Computed values

Ni3PdSi4 (Pm), ε_biax = -0.75% in the (001) plane by DFT (PBEsol) -> density of states within about 0.2 eV of the Fermi level 0.267 states/eV per atom, energy relative to the unstrained cell 1.458 meV/atom, mean in-plane stress, positive in tension -2.323 GPa